Calculated properties

| Compound | Space group | System | Method | Seebeck coefficient α for a doping density of 1e+18/cm³ at 900 K [μV/K] | Seebeck coefficient α for a doping density of 1e+19/cm³ at 900 K [μV/K] | Seebeck coefficient α for a doping density of 1e+20/cm³ at 900 K [μV/K] | Seebeck coefficient α for a doping density of 1e+21/cm³ at 900 K [μV/K] |
|---|---|---|---|---|---|---|---|
| Ga7BN8 | Cm | p-type conduction | r2SCAN with spin–orbit coupling | 778 | 580 | 383 | 194 |